TASK on r2SCAN geometries run on Pmc21 MgZnO2 doped with 1.3×10^21 cm^-3 Nb on Zn sites (6.25% substitution), non-SOC calculation, ordered alloy host at its undoped r2SCAN lattice constants, periodic neutral impurity array (remark: not checked against measurements) finished: M_tot per dopant = 2.05 Bohr magnetons, magnetic moment of the niobium atom = 1.58 Bohr magnetons, contribution of Nb's neighbours to the magnetic moment = 0.01 Bohr magnetons
r2SCAN on HSE06 geometries run on anatase TiO2 (I41/amd), Co on Ti's site, charge -2, spin 3/2, about C2 symmetry, nucleus: Co with 6 O at 2.02 to 2.13 Å, part of the defect and with the most spin finished: site spin magnetisation (Voronoi-cell integration) = 2.667 electrons
LAK on r2SCAN geometries run on In-Ga-Zn oxide (amorphous, 1:3:6 metal atomic ratio), Zn atom (bonded to 4 O at 1.87 to 2.14 Å), quenched sample no. 7, free of defects (remark: such values missed their lab check; a learned potential made the glass) finished: ⁶⁷Zn NMR quadrupolar coupling parameter C_Q = -30.3 MHz
r2SCAN+rVV10 on r2SCAN geometries run on nickel interstitial in amorphous MgAl2O4, mean over the most stable site of each cell (remark: not checked against measurements; a learned potential made the glass) finished: (2+/+) defect level above the top of the valence band = 1.74 eV, (+/0) defect level above the top of the valence band = 2.98 eV, (0/-) defect level above the top of the valence band = 3.97 eV
r2SCAN+rVV10 run on non-crystalline Al2SiO5, reaction Si-O + H2 → Si-H + H-O of one molecule with one Si-O bond, single typical site, bond length 1.62 Å, target Si coordination: 5 O, leaving O coordination: 1 Si and 2 Al, angles to the bond at O: 93°, 132° (remark: a learned potential made the glass; other bonds change too; the attacked bond doesn't fully break) finished: zero-point energy correction to the reaction energy (relative to the free gas and the empty glass) = 0.29 eV
r²SCAN run on In-Ga-Zn oxide (amorphous, 10:1:1 metal atomic ratio), In atom (bonded to 5 O; 3.87 Å from the defect) at an O vacancy (charge +2; the missing O was bonded to 2 In and 1 Zn; nearest metals In at 2.4 Å, Zn at 2.5 Å, In at 2.6 Å, In at 3.3 Å and In at 3.6 Å) (remark: such values missed their lab check, which had only other elements; a learned potential made the glass; the structure isn't a minimum in HSE06; includes a lasting rearrangement of the glass) finished: ¹¹⁵In C_Q = 275 MHz, quadrupole asymmetry parameter η = 0.65
ωB97X-D3(BJ) run on intermediate of the gas-phase reaction CoCp(CO)2 + SiF(OSiH3)3 → CoF(CO)2 + Si(OSiH3)3(cyclo[CHCHCHCHCH]), singlet, with both the old and the new bonds; second reactant: a molecular model of a fluoride; surface modeled: silica finished: Si-C bond distance (bond that forms during the reaction) = 1.92 angstrom, Si-C Mayer bond order (bond formed by the reaction) = 0.90
LAK on r2SCAN geometries run on non-crystalline In-Zn oxide of metal composition In:Zn = 1:3, O atom (bonded to 1 In and 3 Zn; 3.37 Å from the defect) at an O vacancy holding one H (charge +1; as H on metal; the missing O was bonded to 1 In and 3 Zn; nearest metals Zn at 1.8 Å, Zn at 2.0 Å, In at 2.4 Å, Zn at 2.5 Å and Zn at 3.0 Å) (remark: such values missed their lab check; a learned potential made the glass) finished: C_Q (e²qQ/h) of ¹⁷O = 1.62 MHz
ωB97X-D3(BJ) run on intermediate formed when ReF6 undergoes gas-phase ligand exchange with AlH3 to yield ReHF5 and AlH2F, doublet, old and new bonds both present finished: rhenium–fluorine distance for the bond that the reaction cleaves = 2.15 angstrom, Re–F Mayer BO (bond cleaved in the reaction) = 0.37, aluminum–hydrogen distance for the bond that the reaction cleaves = 1.82 angstrom, Al–H Mayer BO (bond cleaved in the reaction) = 0.24, Re-H bond distance (bond that forms during the reaction) = 1.71 angstrom, Re-H Mayer bond order (bond formed by the reaction) = 0.69
optB86b-vdW run on MoSSe homobilayer with atomic sequence S-Mo-Se-Se-Mo-S from the bottom, on the sliding pathway from AbA BcB to AbA CaC, biaxially strained by +2%, stacking written from the bottom layer up, anion sites capitalized (remark: not checked against measurements; sensitive to the choice of valence shells) finished: layer-layer binding energy = 24.40 meV/Å^2, activation energy for interlayer sliding = 16.28 meV per unit cell, sliding energy barrier per unit area = 1.737 meV/Å^2, interlayer shear strength = 464 MPa
r2SCAN+rVV10 run on vacuum-separated HfO2 (001) slab containing 6 cation layers and constructed from the monoclinic structure (space group P21/c), 2×1 cell, bare, 2 Sc and 1 V_O per 53 Å² cell with Sc substituted for Hf, dopants in the middle layers (remark: not checked against measurements) finished: effective coordination number averaged over Sc sites = 5.6, average Sc bond length = 2.098 angstrom, average net Bader charge per Sc atom = 2.08 e, Sc–Sc nearest-neighbour separation = 3.89 angstrom, distance from the O vacancy to the nearest Sc atom = 2.23 angstrom, mean bond-vector change far from the dopant atoms = 0.04 angstrom
PBE0-D3(BJ)//ωB97X-D3(BJ) (ωB97X-V for some structures) run on gas-phase addition MoOCl4 + SiH3N(CH3)2 → Mo(N(CH3)2)(SiH3O)Cl4 (remark: not checked against measurements) finished: Δ_rH(298 K) = -43.9 kJ mol⁻¹
r2SCAN on HSE06 geometries run on m-ZrO2, substitutional Pb on the Zr site (Pb_Zr), charge +1, spin 1/2, about C1 symmetry, nucleus: O with 3 Zr at 2.06 to 2.14 Å, 4.94 Å from the atom with the most spin finished: C_Q(¹⁷O) = 0.79 MHz, site spin magnetisation (Voronoi-cell integration) = 0.034 electrons
HSE06 on r2SCAN geometries run on In-Ga-Zn oxide (amorphous, 2:1:1 metal atomic ratio), O atom (bonded to 2 In and 1 Zn; to 3 In and 1 Zn without the defect; 2.10 Å from the defect) at interstitial H (charge -1; as a hydroxyl; nearest metals Zn at 2.6 Å, In at 2.7 Å, In at 3.0 Å, In at 3.1 Å and In at 3.1 Å) (remark: such values missed their lab check; a learned potential made the glass; metals trap two of the electrons, and in HSE06 such forms are almost never as stable as charge +1; includes a lasting rearrangement of the glass) finished: C_Q (e²qQ/h) of ¹⁷O = 3.12 MHz
RPBE on r2SCAN geometries run on an extra Al atom in amorphous Ti38B25N37, relaxed from the largest voids, mean over sites (remark: not checked against measurements; a learned potential made the glass) finished: formation energy in the Al-rich limit (bulk Al reference) = 0.18 eV
optB86b-vdW on r2SCAN geometries run on Pd2Si (P-62m), substitutional Hf on the Pd site (Hf_Pd), most favorable crystallographically distinct site (remark: not checked against measurements; the whole cell distorts, so it may depend on the cell's size) finished: dissolution energy of Hf with elemental bulk Hf and Pd as reference states = -0.15 eV
r2SCAN + one-dimensional multiphonon theory with HSE06 coupling run on ceria (CeO2) (Fm-3m), missing O atom (V_O), total magnetic moment 0 μB for q = +2 and 1 μB for q = +1 (remark: depends on the cell's size; near or past the s-wave limit, so it only shows fast capture; such values missed their lab check badly, and real capture can be far faster) finished: direct multiphonon electron capture cross-section at 300 K, charge state +2 = 3.8e-15 cm²
r2SCAN+rVV10//rev-vdW-DF2 run on adsorbate reaction NH* + O* ⟶ OH* + N* on the (100) surface of iridium (remark: the same calculation in rev-vdW-DF2 missed its lab check) finished: E_a relative to separately adsorbed reactants = 0.51 eV
LDA on r2SCAN+rVV10 geometries run on a shorted capacitor of wurtzite Zn0.67Mg0.33O (0001) between Al-ended NiAl(001) electrodes, 8 cation planes thick, ordered alloy with zigzag chains of the rarer cation, CsCl-type NiAl strained to fit the film, single domain (remark: the same calculation in r2SCAN+rVV10 missed its lab check; an interface reacted; sensitive to the k-mesh; carriers spilled into the film in r2SCAN+rVV10, so barriers and fields reflect a pinned band edge, not the interface; includes any change in the interface's bonding) finished: change in electron Schottky barrier height on polarization reversal (P away from minus toward the electrode) = -0.30 eV
r2SCAN ΔSCF on r2SCAN+rVV10 geometries run on bare TiN(111), ending in Ti, surface Ti atom (bonded to 3 N, and to O of the adsorbate; level with the adsorbate-free surface's top heavy atom; one of 6 alike) beside reacted RuO4 (split into Ru (on Ti) and 4 × O (on Ti)), adsorbed at a surface density of 1.08 × 10¹⁴ per cm² (remark: its lab check passed, but had no case like this; other products may be lower) finished: XPS chemical shift of Ti 2p3/2 from the substrate component = -0.24 eV, initial-state component of the Ti 2p3/2 binding energy shift with respect to the substrate line = -0.26 eV, final-state contribution to the Ti 2p3/2 core-level shift relative to the substrate peak = 0.02 eV
rev-vdW-DF2 run on CH2CHCHCH2* → CH2CHCHCH* + H* on the Al-terminated Ni2Al3(10-11) surface finished: C-H bond length in the transition state (breaking bond) = 1.62 angstrom, imaginary frequency of the transition state (magnitude, rigid slab) = 1135 cm-1, transition-state net Bader charge of the adsorbate = -2.32 e, zero-point energy correction to the forward activation energy = -0.24 eV
LAK on r2SCAN geometries run on non-crystalline In-Zn oxide of metal composition In:Zn = 1:2, Zn atom (neighbours O at 1.95, 2.01, 2.18 and 2.44 Å; H at 1.63 Å; nearest metal Zn at 2.65 Å; 1.63 Å from the defect) at interstitial H (charge -1; as H on metal; nearest metals Zn at 1.6 Å, Zn at 1.7 Å, In at 2.8 Å, Zn at 2.8 Å and Zn at 3.3 Å) (remark: such values missed their lab check; a learned potential made the glass; usually not the lowest form at this charge) finished: ⁶⁷Zn NMR quadrupolar coupling parameter C_Q = 30.4 MHz, quadrupole asymmetry parameter η = 0.65
HISS + transition-state theory with a kT/h prefactor run on DB_N (back bonds to two Si) near the Si(110)/SiO2 interface (nitrided SiO2), 0.3 Å into the amorphous SiO2 from interface 2, total charge 0, reaction: N-H + H′2 → N-H′ + HH′ (remark: one path at one site in one model; the same calculation in HSE06 missed its lab check) finished: log10 k_f (k_f in s⁻¹, ZPE-corrected) at 125 °C = -29.0, log10 k_f (k_f in s⁻¹, ZPE-corrected) at 400 °C = -11.6, zero-point-corrected log10 of the reverse reaction rate in s⁻¹ at 125 °C = -29.0, zero-point-corrected log10 of the reverse reaction rate in s⁻¹ at 400 °C = -11.6
dielectric-dependent r2SCAN hybrid on r2SCAN geometries run on GaN (P63mc), Ga-site Cu at an a+c mixed threading dislocation (TMD), 1/3⟨11-23⟩(1-100) slip system, dislocation line along [0001], lowest-energy core configuration found, 1 defect per 10.4 Å of dislocation length (remark: the same calculation in r2SCAN missed its lab check in Si; may not be converged with the cell's size) finished: segregation energy to the dislocation for charge state -1, sign chosen so that positive means attraction = 1.95 eV